First-principles data

With r2SCAN, we obtain for CoIrGe in Pnma a formation energy per atom of -0.10 eV/atom.

Calculations on BaSr2Ga2Si2 in Immm with r2SCAN yield a bulk modulus B$_0$ of 46 GPa.

With r²SCAN+rVV10, we obtain for In3 Na7 Se8 in P$\bar{1}$, No. 2 a mean Bader atomic volume of sodium of 10.0 Å^3, a mean Bader atomic volume of indium of 20.6 Å^3 and a mean Bader atomic volume of selenium of 41.6 Å^3.

With r2SCAN, we obtain for Mo1 O14 Pr2 Te4 in P$\bar{1}$, No. 2 a mean Bader atomic volume of praseodymium of 16.6 Å^3, a mean Bader atomic volume of molybdenum of 11.3 Å^3, a mean Bader atomic volume of tellurium of 19.8 Å^3 and a mean Bader atomic volume of oxygen of 15.7 Å^3.

With HSE06, we obtain for C$_{12}$H$_8$Br$_2$CuN$_2$O$_5$ in P$\bar{1}$, No. 2 a magnitude of the largest Cu magnetic moment within atomic spheres of 0.76 μB.

Calculations on As3 Ba2 Mn1 Pd4 in P$\bar{4}$m2, No. 115 with r2SCAN yield a calculated E$_g$ of 0.00 eV.

Calculations on MgNbAu2 in P4/mmm with r2SCAN yield a 4d-projected electron count per Nb site in the occupied bands of 4.4, a normalized first moment of the occupied Nb 4d projected density of states about E$_F$ of -2.18 eV, a 5d-projected electron count per Au site in the occupied bands of 9.7 and a normalized first moment of the occupied Au 5d projected density of states about E$_F$ of -5.18 eV.

Calculations on Rb1 S2 Sb1 in P$\bar{1}$, No. 2 with r²SCAN+rVV10 yield a B/G ratio of 1.80, a longitudinal sound velocity of 3.12 km s⁻¹, a shear wave velocity of 1.76 km s⁻¹, a Debye sound velocity v$_D$ of 1.96 km s⁻¹, a θ$_{Debye}$ of 190 K and a lower limit of lattice thermal conductivity of 0.39 W m-1 K-1.